First-principles data

Compound  Space group  Case  Theory  Result
intermetallic Zr3Co3Zn2Hg  Amm2, No. 38  -4.5% biaxial strain in the (001) plane, other dimensions held  HSE06  magnetization M 0.34 μB per atom
intermetallic FePtPdNi  I-4m2, No. 119  -  SevenNet-l3i5 (machine-learned potential)  bulk modulus 193 GPa
Hf7SiC2N2  Pmm2, No. 25  -  MACE-MPA-0 (machine-learned potential)  formation energy from the elements -0.79 eV per atom
famatinite-type In0.75Ga0.25As  I-42m, No. 121  -  r2SCAN  elastic-constant Debye temperature T_D 269.1 K
PdCuAsO  P4/nmm, No. 129  +1.5% biaxial strain in the (001) plane  r2SCAN  DOS near E_F (about ±0.2 eV) 0.521 states/eV per atom; mean in-plane stress σ_∥ (positive = tensile) 3.200 GPa
CdHg2Zn2Se5  R3m  R3m order with 25% unlike pairs  PBEsol  energy relative to the R3m ordering with 0% unlike pairs -0.885 meV/atom
ordered Cd0.5Mg0.5Se  Pmmn, No. 59  on the lattice of PbMgSe2  rev-vdW-DF2  reflectance R at λ = 589 nm 34.14 %; n at 589 nm 3.172; n at 193 nm 1.849; imaginary part of the refractive index at 193 nm 1.642
Fe2CrCSn  P4/mmm, No. 123  -2% biaxial strain in the (001) plane  r2SCAN+SOC  DOS near E_F (about ±0.2 eV) 0.636 states/eV per atom; maximum atom-resolved spin moment 1.666 μB; largest absolute orbital contribution to an atom's magnetic moment 0.026 μB